Simulation summary

formula; space group; method; result
CrCo2Pd6; Fmmm; DFT-r2SCAN; "Cr 3d contribution to N(EF) in states per eV per Cr atom 1.17; Co 3d contribution to N(EF) in states per eV per Co atom 0.75; Pd 4d contribution to N(EF) in states per eV per Pd atom 0.40"
EuLuAuTe3; P21/m; r2SCAN+rVV10; enthalpy of formation -1.31 eV atom⁻¹
C12H6N2S3; P-1; DFT-HSE06; calculated energy gap 2.69 eV
Ag6InGa12; R-3m; DFT-r2SCAN; enthalpy of formation 0.07 eV atom⁻¹
Na6PtGe2; R-3m; DFT-r2SCAN; "average Bader charge of Na 0.76 e; average Bader charge of Pt -1.53 e; average Bader charge of Ge -1.50 e"
C22H13ClN2; P-1; r2SCAN+rVV10; "mean Bader atomic volume of carbon 10.6 Å^3; mean Bader atomic volume of hydrogen 6.7 Å^3; mean Bader atomic volume of nitrogen 15.5 Å^3; mean Bader atomic volume of chlorine 30.9 Å^3"
Sc3Zn11; Immm; DFT-r2SCAN; mean atomic volume 16.0 Å3/atom
Cu8GaAl2; C2/m; DFT-r2SCAN; "EFG tensor eigenvalue Vzz for Ga -1.15 ×10²¹ V/m²; asymmetry parameter η of the Ga EFG tensor 0.46; absolute value of the nuclear quadrupole coupling constant of gallium 4.77 MHz; highest pure quadrupole resonance frequency of gallium 2.47 MHz; EFG tensor eigenvalue Vzz for Al 0.30 ×10²¹ V/m²; asymmetry parameter η of the Al EFG tensor 0.60"